DFT results

With HISS, we obtain for Heusler LiAg2In a density of states within about 0.2 eV of the Fermi level of 0.239 states/eV per atom and a mean Fermi velocity of 14.62 10⁵ m/s.